Formula & Space group & Case & Functional & Remark & Result \\
\hline
antiperovskite Fe$_3$RhN & - & - & r2SCAN & - & atomic volume 11.3 Å³/atom \\
Li3VS4 & I-42m & - & r2SCAN & - & maximum electromechanical coupling coefficient k_t² 1.7 %; highest longitudinal piezoelectric charge constant 10.2 pC/N; maximum longitudinal piezoelectric stress coefficient 0.26 C/m2; max. clamped-film piezoelectric constant e31,f 0.33 C/m2; maximum longitudinal piezoelectric voltage coefficient 126.4 mV m/N; maximum energy harvesting figure of merit e$_{31}$,f²/ε 1.4 GPa \\
GaHf2SbTe2 & P-4m2 & - & phonons alone in PBEsol, at 300 K & - & 300 K mean free path of conduction electrons 19.5 nm \\
Ca1 Na1 & No. 221 & - & r2SCAN, for the best-conducting or the mean polarisation & - & first plasmon energy E$_p$ (best-conducting or mean polarisation) 7.30 eV \\
Ga2 Pd1 Y1 & No. 63 & - & r2SCAN & - & solar absorptance of a flat surface 44 %; localised surface plasmon Q factor (−ε$_1$/ε$_2$) for 633 nm light 0.08; power reflection coefficient at 633 nm 54 %; daylight transmittance at a film thickness of 10 nm 27 %; polarization contrast in reflectance at 633 nm 17 points; imaginary part of the interband dielectric function averaged over 800–2500 nm 27.7 \\
La3Si3F2 & Cmcm & - & PBEsol & - & E$_{form}$ -1.87 eV atom⁻¹ \\
Br3 Ga1 Y3 & No. 221 & - & r2SCAN+rVV10 & - & mass per unit volume 5.00 g/cc; energy above the convex hull of competing phases 25 meV atom⁻¹; atomization energy per atom 4.41 eV atom⁻¹; DOS(E$_F$) 0.19 per eV per atom \\
rhombohedral cesium lead trifluoride & - & - & HSE06 & - & theoretical direct band gap 4.79 eV; theoretical band gap in the presence of spin-orbit coupling 3.75 eV \\
C1 Cl2 Sc1 Y1 & No. 160 & - & HSE06 & - & theoretical energy band gap 1.68 eV \\
Ag1 La1 Sb2 & No. 139 & - & r2SCAN+rVV10 & - & E$_{form}$ -0.85 eV atom⁻¹ \\
Ga1 La3 & No. 221 & - & PBEsol & - & mass per unit volume 7.15 g/cc; DOS(E$_F$) 1.34 per eV per atom \\
rhombohedral perovskite barium cerate & - & - & HSE06, on the structure from r2SCAN, of the electrons alone, at long wavelengths & - & Δn (HSE06) 0.039; HSE06 refractive index 2.100 \\
BaHI & P4/nmm & - & G0W0@r2SCAN (with r2SCAN's spin-orbit coupling added) & - & theoretical direct QP gap (G₀W₀+SOC) 4.49 eV; theoretical G₀W₀+SOC gap difference E$_g$(direct) − E$_g$(fundamental) 0.00 eV \\
Lu2 Ni1 Pd1 & No. 123 & wavelength: 633, thickness: 10 & r2SCAN & - & lowest plasma energy E$_p$ over electric-field directions 6.34 eV; intermediate-to-maximum principal plasma frequency ratio 0.98; power reflection coefficient at 633 nm 56 %; localised surface plasmon Q factor (−ε$_1$/ε$_2$) for 633 nm light 0.64; CIE L* 74; a* value 5 \\
Cs2LiAlH6 & Fm-3m & - & r2SCAN+rVV10 & - & theoretical direct band gap 3.16 eV \\
Al2 Li1 Rh1 & No. 225 & - & r2SCAN, for the best-conducting or the mean polarisation & above a zero of ε1 at 2.32 eV that is too damped to count & first plasmon energy E$_p$ (best-conducting or mean polarisation) 18.61 eV \\
cesium silver bismuth chloride double perovskite & - & - & r2SCAN, averaged at 300 K & - & avg. m$_h$* 0.49 m_e \\
Au1 In4 & No. 124 & - & r2SCAN+rVV10 & - & E$_{form}$ -0.10 eV atom⁻¹ \\
Br1 Cl1 Sr1 & No. 189 & - & r2SCAN, quasi-harmonic to first order & - & average linear CTE at room temperature (r2SCAN) 26.6 ppm/°C; average Grüneisen parameter at room temperature (r2SCAN) 2.07 \\
Cl1 I1 Nb1 S2 & No. 8 & - & r2SCAN+rVV10, averaged at 300 K & - & avg. m$_h$* 2.05 m_e \\
lithium orthotitanate & No. 63 & - & r2SCAN & - & mass per unit volume 2.61 g/cc; energy above the convex hull of competing phases -5 meV atom⁻¹; atomization energy per atom 5.07 eV atom⁻¹ \\
Co1 Cu2 O4 Rh1 & No. 166 & - & r2SCAN & - & theoretical energy band gap 0.90 eV \\
MgCd2Sb2 & P-3m1 & - & r2SCAN+rVV10 & - & E$_{form}$ -0.19 eV atom⁻¹ \\
B2 Mo1 Sc1 & No. 62 & - & r2SCAN & - & magnetic moment 0.00 μB per atom \\